DFT results

We ran HSE06 ΔSCF on r2SCAN geometries on a Zn atom (with a share of the trapped electrons; neighbours O at 1.95, 1.99 and 2.11 Å; nearest metal Zn at 2.52 Å; 2.46 Å from the defect) at an O vacancy holding one H (charge -1; as H on metal; the missing O was bonded to 1 Ga and 3 Zn; nearest metals Zn at 2.0 Å, Ga at 2.2 Å, Zn at 2.5 Å, Zn at 2.5 Å and Zn at 2.7 Å) in low-density amorphous InGaZnO4 (5.53 g/cm³) (remark: not checked against measurements; a learned potential made the glass; it may ionize in a larger cell; metals trap two of the electrons, and in HSE06 such forms are almost never as stable as charge +1; without the cell's charged background, about 0.2 eV higher per unit of positive charge) and found that its Zn 2p XPS binding energy shift vs. the mean over Zn atoms in the defect-free film is -0.76 eV.